First-principles data

ScPtSi2 [Pnma] by DFT (r2SCAN) → ε2 at 3 eV excluding the intraband (Drude) term 14, ε2 at 5 eV excluding the intraband (Drude) term 9.3
SmFeSi [P4/nmm] by DFT (r2SCAN) → ε2 at 3 eV excluding the intraband (Drude) term 10, ε2 at 5 eV excluding the intraband (Drude) term 9.2
Sr2Au4Ga3Ge [P-4m2] by DFT (r2SCAN) → ε2 at 0.5 eV excluding the intraband (Drude) term 70, ε2 at 0.75 eV excluding the intraband (Drude) term 51, ε2 at 1 eV excluding the intraband (Drude) term 41, ε2 at 1.25 eV excluding the intraband (Drude) term 36, ε2 at 1.5 eV excluding the intraband (Drude) term 27, ε2 at 2 eV excluding the intraband (Drude) term 16
Ba4Au3 [R-3m] by DFT (r2SCAN) → ε2 at 0.5 eV excluding the intraband (Drude) term 67, ε2 at 0.75 eV excluding the intraband (Drude) term 39, ε2 at 1 eV excluding the intraband (Drude) term 24, ε2 at 1.25 eV excluding the intraband (Drude) term 15, ε2 at 1.5 eV excluding the intraband (Drude) term 9.9, ε2 at 2 eV excluding the intraband (Drude) term 4.6
Al5Si [P-62m] by DFT (r2SCAN) → ε2 at 0.5 eV excluding the intraband (Drude) term 179, ε2 at 0.75 eV excluding the intraband (Drude) term 146, ε2 at 1 eV excluding the intraband (Drude) term 104, ε2 at 1.25 eV excluding the intraband (Drude) term 60, ε2 at 1.5 eV excluding the intraband (Drude) term 38, ε2 at 2 eV excluding the intraband (Drude) term 19
Ti3TaSn2C2 [P3m1] by DFT (r2SCAN) → ε2 at 3 eV excluding the intraband (Drude) term 15, ε2 at 5 eV excluding the intraband (Drude) term 13
La4Sb2AsS [P2/m] by r2SCAN+rVV10 → ε2 at 0.5 eV excluding the intraband (Drude) term 0.99, ε2 at 0.75 eV excluding the intraband (Drude) term 0.50, ε2 at 1 eV excluding the intraband (Drude) term 0.64, ε2 at 1.25 eV excluding the intraband (Drude) term 2.4, ε2 at 1.5 eV excluding the intraband (Drude) term 5.6, ε2 at 2 eV excluding the intraband (Drude) term 7.6
In5Ga2 [P-1] by DFT (r2SCAN) → ε2 at 3 eV excluding the intraband (Drude) term 7.3, ε2 at 5 eV excluding the intraband (Drude) term 1.7
HfZr5N3 [Cmmm] by DFT (r2SCAN) → ε2 at 3 eV excluding the intraband (Drude) term 12, ε2 at 5 eV excluding the intraband (Drude) term 7.3
BaSrCa2Au [P4/mmm] by DFT (r2SCAN) → ε2 at 3 eV excluding the intraband (Drude) term 2.6, ε2 at 5 eV excluding the intraband (Drude) term 2.4
Zr6RhGa [R-3] by DFT (r2SCAN) → ε2 at 3 eV excluding the intraband (Drude) term 13, ε2 at 5 eV excluding the intraband (Drude) term 8.0
ZrTi3Sb2P2 [P3m1] by DFT (r2SCAN) → ε2 at 3 eV excluding the intraband (Drude) term 20, ε2 at 5 eV excluding the intraband (Drude) term 8.2
Y2MgPt2 [P4/mbm] by DFT (r2SCAN) → ε2 at 0.5 eV excluding the intraband (Drude) term 73, ε2 at 0.75 eV excluding the intraband (Drude) term 46, ε2 at 1 eV excluding the intraband (Drude) term 37, ε2 at 1.25 eV excluding the intraband (Drude) term 31, ε2 at 1.5 eV excluding the intraband (Drude) term 22, ε2 at 2 eV excluding the intraband (Drude) term 12
La2AuZn [Pmma] by DFT (r2SCAN) → ε2 at 3 eV excluding the intraband (Drude) term 6.2, ε2 at 5 eV excluding the intraband (Drude) term 8.5
La3Ru2Pd [P4/mmm] by DFT (r2SCAN) → ε2 at 3 eV excluding the intraband (Drude) term 16, ε2 at 5 eV excluding the intraband (Drude) term 8.7
CoNi2ZnN [P4/mmm] by DFT (r2SCAN) → ε2 at 3 eV excluding the intraband (Drude) term 10, ε2 at 5 eV excluding the intraband (Drude) term 13
La2PdCuZn4 [Amm2] by DFT (r2SCAN) → ε2 at 3 eV excluding the intraband (Drude) term 12, ε2 at 5 eV excluding the intraband (Drude) term 6.9
Y4N3 [R-3m] by r2SCAN+rVV10 → ε2 at 3 eV excluding the intraband (Drude) term 2.1, ε2 at 5 eV excluding the intraband (Drude) term 4.9
AuAs2 [Pa-3] by DFT (r2SCAN) → ε2 at 3 eV excluding the intraband (Drude) term 17, ε2 at 5 eV excluding the intraband (Drude) term 8.0
Zr2PtGa8 [P4/mmm] by DFT (r2SCAN) → ε2 at 0.5 eV excluding the intraband (Drude) term 112, ε2 at 0.75 eV excluding the intraband (Drude) term 63, ε2 at 1 eV excluding the intraband (Drude) term 42, ε2 at 1.25 eV excluding the intraband (Drude) term 35, ε2 at 1.5 eV excluding the intraband (Drude) term 25, ε2 at 2 eV excluding the intraband (Drude) term 19
Ba2Ir2Sn2N [C2/m] by DFT (r2SCAN) → ε2 at 0.5 eV excluding the intraband (Drude) term 33, ε2 at 0.75 eV excluding the intraband (Drude) term 18, ε2 at 1 eV excluding the intraband (Drude) term 11, ε2 at 1.25 eV excluding the intraband (Drude) term 11, ε2 at 1.5 eV excluding the intraband (Drude) term 13, ε2 at 2 eV excluding the intraband (Drude) term 11
Hf6RuSn2 [P-62m] by DFT (r2SCAN) → ε2 at 3 eV excluding the intraband (Drude) term 15, ε2 at 5 eV excluding the intraband (Drude) term 11
Cr3Rh [Pm-3n] by DFT (r2SCAN) → ε2 at 3 eV excluding the intraband (Drude) term 23, ε2 at 5 eV excluding the intraband (Drude) term 11
Mg3Pd3Ga8 [Immm] by DFT (r2SCAN) → ε2 at 3 eV excluding the intraband (Drude) term 14, ε2 at 5 eV excluding the intraband (Drude) term 5.3
AgAuTeS3 [P21/m] by DFT (r2SCAN) → ε2 at 0.5 eV excluding the intraband (Drude) term 0.00, ε2 at 0.75 eV excluding the intraband (Drude) term 0.02, ε2 at 1 eV excluding the intraband (Drude) term 2.1, ε2 at 1.25 eV excluding the intraband (Drude) term 6.1, ε2 at 1.5 eV excluding the intraband (Drude) term 8.9, ε2 at 2 eV excluding the intraband (Drude) term 8.2
WMnCo [Imma] by DFT (r2SCAN) → ε2 at 0.5 eV excluding the intraband (Drude) term 62, ε2 at 0.75 eV excluding the intraband (Drude) term 58, ε2 at 1 eV excluding the intraband (Drude) term 52, ε2 at 1.25 eV excluding the intraband (Drude) term 48, ε2 at 1.5 eV excluding the intraband (Drude) term 43, ε2 at 2 eV excluding the intraband (Drude) term 30
Sr2NiO3Cl [P4/nmm] by r2SCAN+U → ε2 at 3 eV excluding the intraband (Drude) term 1.6, ε2 at 5 eV excluding the intraband (Drude) term 1.1
La2YS3 [P-3m1] by DFT (r2SCAN) → ε2 at 0.5 eV excluding the intraband (Drude) term 20, ε2 at 0.75 eV excluding the intraband (Drude) term 6.4, ε2 at 1 eV excluding the intraband (Drude) term 3.3, ε2 at 1.25 eV excluding the intraband (Drude) term 2.1, ε2 at 1.5 eV excluding the intraband (Drude) term 1.8, ε2 at 2 eV excluding the intraband (Drude) term 1.9
TiTa2Si [Cmcm] by DFT (r2SCAN) → ε2 at 0.5 eV excluding the intraband (Drude) term 63, ε2 at 0.75 eV excluding the intraband (Drude) term 43, ε2 at 1 eV excluding the intraband (Drude) term 37, ε2 at 1.25 eV excluding the intraband (Drude) term 35, ε2 at 1.5 eV excluding the intraband (Drude) term 31, ε2 at 2 eV excluding the intraband (Drude) term 23
Sr2ZnSnN [P21/m] by r2SCAN+rVV10 → ε2 at 0.5 eV excluding the intraband (Drude) term 9.2, ε2 at 0.75 eV excluding the intraband (Drude) term 7.7, ε2 at 1 eV excluding the intraband (Drude) term 7.2, ε2 at 1.25 eV excluding the intraband (Drude) term 2.9, ε2 at 1.5 eV excluding the intraband (Drude) term 4.9, ε2 at 2 eV excluding the intraband (Drude) term 8.1
Sc3ZnC [Pm-3m] by DFT (r2SCAN) → ε2 at 0.5 eV excluding the intraband (Drude) term 16, ε2 at 0.75 eV excluding the intraband (Drude) term 13, ε2 at 1 eV excluding the intraband (Drude) term 12, ε2 at 1.25 eV excluding the intraband (Drude) term 12, ε2 at 1.5 eV excluding the intraband (Drude) term 13, ε2 at 2 eV excluding the intraband (Drude) term 11
CaRhN [P4/mmm] by DFT (r2SCAN) → ε2 at 3 eV excluding the intraband (Drude) term 4.2, ε2 at 5 eV excluding the intraband (Drude) term 2.9